First-principles data

Calculations on Sb at the Te position (SbTe) (site 3 of 4) in trigonal Hg3SeTe2 (P3m1) (1 out of 16) with HSE06 hybrid DFT (remark: doubtful) yield a total spin moment per cell of 0.000 Bohr magnetons and a maximum spin magnetic moment on a single atom of 0.000 Bohr magnetons.

Calculations on Ta at the Fe position (TaFe) in rhombohedral bismuth ferrite (1 out of 6) with HSE06 hybrid DFT yield a total spin moment per cell of 3 Bohr magnetons and a maximum spin magnetic moment on a single atom of 4.077 Bohr magnetons.

With mTASK, we obtain for Ag at the Ca position (AgCa) in sodalite-type tetracalcium trialuminate (1 out of 8) a total spin moment per cell of 1 Bohr magnetons and a maximum spin magnetic moment on a single atom of 0.398 Bohr magnetons.

With AM05, we obtain for Sr at the Na position (SrNa) in tetragonal NaLi2CrO4 (I-42m) (1 out of 4) a total spin moment per cell of 5 Bohr magnetons and a maximum spin magnetic moment on a single atom of 1.125 Bohr magnetons.

Calculations on Si at the Ni position (SiNi) in ilmenite-type nickel titanate (1 out of 8) with BEEF-vdW (remark: not the ground state) yield a total spin moment per cell of 12 Bohr magnetons and a maximum spin magnetic moment on a single atom of 1.421 Bohr magnetons.

Calculations on S substituting for O in CaCu3O4 (Cmmm) (25% S) with DFT-LDA (remark: doubtful) yield a total spin moment per cell of 0.000 Bohr magnetons and a maximum spin magnetic moment on a single atom of 0.000 Bohr magnetons.

Calculations on the neutral Sn vacancy (VSn) in orthorhombic BaCaSn2O6 (Pmn2_1) (40-atom supercell) with optB88-vdW yield a total spin moment per cell of 4 Bohr magnetons and a maximum spin magnetic moment on a single atom of 0.599 Bohr magnetons.

Calculations on Nb at the Si position (NbSi) in modified spinel zinc silicate (1 out of 4) with rev-vdW-DF2+SOC (remark: doubtful: the moment doesn't fit the electron count, so bands are partly filled on this k-mesh) yield a total spin moment per cell of 0.777 Bohr magnetons, a maximum spin magnetic moment on a single atom of 0.526 Bohr magnetons and a max. abs. orbital moment on a single atom of 0.046 Bohr magnetons.

Calculations on a neutral Te antisite on the Cd site (TeCd) (site 2 of 4) in triclinic Cd4Hg2S3Te3 (P1) (24-atom supercell) with BLYP (remark: doubtful) yield a total spin moment per cell of 0.215 Bohr magnetons and a maximum spin magnetic moment on a single atom of 0.086 Bohr magnetons.

With PBEsol+SOC, we obtain for a neutral Cl vacancy in AmCl3 (P63/m) (24-atom cell) a total spin moment per cell of 34.68 Bohr magnetons, a maximum spin magnetic moment on a single atom of 5.780 Bohr magnetons and a max. abs. orbital moment on a single atom of 1.645 Bohr magnetons.

Calculations on the neutral Ga vacancy (VGa) (site 2 of 4) in orthorhombic ordered GaSe0.75S0.25 (Pmc2_1) (32-atom supercell) with rVV10 (remark: doubtful: the moment doesn't fit the electron count, so bands are partly filled on this k-mesh) yield a total spin moment per cell of 0.582 Bohr magnetons and a maximum spin magnetic moment on a single atom of 0.127 Bohr magnetons.

Calculations on Pt at the Ag position (PtAg) in hexagonal silver aluminate (P6_3/mmc) (1 out of 8) with r2SCAN meta-GGA (remark: doubtful) yield a total spin moment per cell of 0.250 Bohr magnetons and a maximum spin magnetic moment on a single atom of 0.103 Bohr magnetons.